Simulation summary

At the HSE06 level, near-interfacial O_i defect in an a-Al2O3/a-In3GaZn2O8 stack (6.2 Å into the amorphous In3GaZn2O8 from interface 2, bonded to 1 In + 2 O at charge +2, bonded to 2 In + 1 Zn at charge -2) (remark: one site in one model; a metastable level; the glass itself may hold the carrier; the defect moves or rebonds away from this site; its depth differs with its charge; this method missed its lab check) shows a transition level above valence band of amorphous In3GaZn2O8 (0/-1) of 2.02 eV, a transition level below conduction band of amorphous In3GaZn2O8 (0/-1) of 0.25 eV, a transition level above valence band of amorphous Al2O3 (0/-1) of 2.48 eV and a transition level below conduction band of amorphous Al2O3 (0/-1) of 2.95 eV.

According to HISS, N substituting for O near the a-HfO2/a-In3GaZn2O8 interface (6.4 Å into the amorphous In3GaZn2O8 from interface 1, at a site bonded to 1 Ga + 2 In + 1 Zn) (remark: one site in one model; a metastable level in HSE06; the glass itself may hold the carrier; the same calculation in HSE06 missed its lab check) has a transition level above valence band of amorphous In3GaZn2O8 (0/-1) of 2.39 eV.